Calculated properties

Calculations on Mg on Ti's site next to a vacancy of O in rutile TiO2 (P42/mnm) (charge +1, spin 1/2, about C1 symmetry, nucleus: Ti with 5 O at 1.75 to 1.99 Å, 1.99 Å from the atom with the most spin) with PBEsol on HSE06 geometries (remark: this charge is never the stable one) yield a ⁴⁷Ti Fermi contact term a<sub>iso</sub> of 3.05 MHz, an A<sub>dip</sub>(⁴⁷Ti) (A∥ = A<sub>iso</sub> + 2A_dip) of -0.08 MHz, a nuclear quadrupole coupling constant C<sub>Q</sub> of ⁴⁷Ti of 51.8 MHz and a Voronoi spin population of the atom of -0.025 electrons.
Calculations on Pt<sub>Ti</sub> in tetragonal strontium titanium oxide (I4/mcm) (charge +1, spin 1/2, about C1 symmetry, nucleus: Ti with 6 O at 1.84 to 2.07 Å, 3.98 Å from the atom with the most spin) with r2SCAN on HSE06 geometries (remark: hardly checked against measurements for such a metal; some of the distortion may be the host's own; in a test radical the isotropic part was over 25% off the all-electron value) yield a ⁴⁷Ti Fermi contact term a<sub>iso</sub> of 0.97 MHz and an A<sub>dip</sub>(⁴⁷Ti) (A∥ = A<sub>iso</sub> + 2A_dip) of 0.02 MHz.
With DD-PBE0 on HSE06 geometries, we obtain for the Ti<sub>Hf</sub>–Al<sub>Hf</sub> pair in o-hafnium dioxide (Pca2<sub>1</sub>) (charge 0, spin 1/2, about C1 symmetry, nucleus: Ti with 7 O at 1.84 to 2.70 Å, part of the defect, 2.7 Å from the atom with the most spin) (remark: transition-metal guests' couplings missed their lab check; a lower, rearranged state exists; the electron may be partly the host's own) a ⁴⁷Ti Fermi contact term a<sub>iso</sub> of 0.99 MHz and an A<sub>dip</sub>(⁴⁷Ti) (A∥ = A<sub>iso</sub> + 2A_dip) of -0.08 MHz.